Crystal  Case  Method  Remark  Segregation energy relative to the equivalent site in bulk CuAl2 (negative if bound), most stable site [eV]
Co substituting for Al at the (211) twin boundary in θ-CuAl2  1.36 solutes per nm² of boundary  DFT (PBEsol)  not checked against measurements; may include another fault beside the boundary  -0.90